HSE06 hybrid DFT gives FrLiZnPo2 in I-4m2 a calculated band gap Eg of 1.26 eV.

DFT (PBEsol) gives the (10-11) surface of Co3Ga2Al2 in R-3m (10.2 Å film) a calculated band gap Eg of 0.00 eV.

HISS predicts that ordered Cs₀.₅Li₀.₅Cl in P4/nmm, #129 has a calculated band gap Eg of 6.98 eV.

HSE12s gives the (010) surface of BaCaCdPAs in Cmc2₁, #36 (thickness t = 8.6 Å) a calculated band gap Eg of 1.01 eV.

DFT (PBEsol) gives the (110) surface of Zr₂Pt₂GaBi in I-42d, #122 (thickness t = 11.2 Å) a calculated band gap Eg of 0.00 eV.

rVV10 gives Nb₂WSeS₅ in Cm, #8 a calculated band gap Eg of 0.00 eV.

HSE06 hybrid DFT predicts that a (100)-oriented film of MoAl (approximately 8 Å thick, with Ti on the outermost Al sites) has a calculated band gap Eg of 0.00 eV.

HSE12 gives Ti₁₀ON in P-1, #2 a calculated band gap Eg of 0.00 eV.

HISS predicts that NbVO₅ in P2₁/m, #11 has a calculated band gap Eg of 4.26 eV.

HISS predicts that the (100) surface of IrSbS in Pca2₁, #29 (thickness t = 6.0 Å) has a calculated band gap Eg of 1.14 eV.

r2SCAN meta-GGA predicts that Sc₅AgSe₄S₄ in Imm2, #44 has a calculated band gap Eg of 1.58 eV.

HSE06 hybrid DFT predicts that the (010) surface of Rh₆NiAl₅ in Cmmm, #65 (thickness t = 12.6 Å) has a calculated band gap Eg of 0.00 eV.

HISS gives the (001) surface of Sc₂Pd₂Ga in Immm, #71 (thickness t = 11.5 Å) a calculated band gap Eg of 0.00 eV.

HSE06 hybrid DFT gives a (10-10) film of Pd6Sn2Si (about 12 Å thick (on the ordered crystal's own axes)) a calculated band gap Eg of 0.00 eV.

GLLB-SC gives MgCd₄S₃TeSe in Pm, #6 a calculated band gap Eg of 1.26 eV.

DFT-LDA predicts that BaMgAuZn in R3m has a calculated band gap Eg of 0.00 eV.

r2SCAN+SOC gives the (001) surface of TiV₅W₆ in Immm, #71 (thickness t = 6.5 Å) a calculated band gap Eg of 0.00 eV.

r2SCAN+D3(BJ)-ATM gives the (010) surface of Cd₂ZnTe₃ in Cc, #9 (thickness t = 13.5 Å) a calculated band gap Eg of 1.75 eV.

HSE06 hybrid DFT gives CaPb₄Te₂Se₃ in Cm, #8 a calculated band gap Eg of 1.40 eV.

HSE06 hybrid DFT gives ScPd6Ga2 in C2/m a calculated band gap Eg of 0.00 eV.

HSE06 hybrid DFT predicts that the (010) surface of Sr₂ZnNAs in P2₁/m, #11 (thickness t = 6.0 Å) has a calculated band gap Eg of 1.30 eV.

HSE06 hybrid DFT predicts that the (010) surface of UWC₂ in Pnma, #62 (thickness t = 8.0 Å) has a calculated band gap Eg of 0.00 eV.

HSE06 hybrid DFT gives the (001) surface of Mg₂GaAl₂ in P2/m, #10 (thickness t = 13.8 Å) a calculated band gap Eg of 0.00 eV.

DFT (PBEsol) gives GaAl₂P₃ in C222₁, #20 a calculated band gap Eg of 1.47 eV.